Crystal	Space group	Functional	Result
ZrNbSiGe	Pmm2	r²SCAN+rVV10	density of states N(E) averaged over approximately EF ± 0.2 eV 0.458 states/eV per atom
monoclinic YGa2Al3N6	Cm, #8	GGA-PBE	average Y-site bond length (4 nearest neighbors) 2.187 Å